Simulation summary

formula	space group	system	method	remark	result
Ca3PdO4	C2/m	-	r²SCAN	-	mass per unit volume 4.53 g cm⁻³; energy above the convex hull of competing phases 90 meV per atom; E$_{coh}$ 5.22 eV/atom
O9 Y2 Zr3	P1	-	r²SCAN	-	calculated smallest direct gap 4.63 eV
Ag1 Cu3 Se4 Ti1	P$\bar{4}$3m	temperature: 600, doping: 21	r²SCAN's bands with HSE06's correction to the gap (with spin-orbit coupling)	-	calculated bandgap including spin-orbit coupling (negative if the bands overlap) 2.27 eV
Ir1 La1 P1 Si2	I4mm	-	isotropic Eliashberg theory in r²SCAN	-	superconducting transition temperature from isotropic Eliashberg theory 1.8 K
ScAl2	I41/amd	-	LDA	-	magnetic moment 0.00 μB/atom
Ba2 Mg1 Si1	P4/nmm	-	GGA-PBE	-	mass per unit volume 3.69 g cm⁻³; energy above the convex hull of competing phases 40 meV per atom; E$_{coh}$ 2.72 eV/atom; D(E$_F$) 0.45 per eV per atom
YSbSiO6	P312	-	r²SCAN	without LO-TO splitting	highest optical phonon frequency at Γ 741 cm-1
Co1 Mo1 P2	P6$_3$/mmc	-	GGA-PBEsol	-	mass per unit volume 7.03 g cm⁻³; D(E$_F$) 0.46 per eV per atom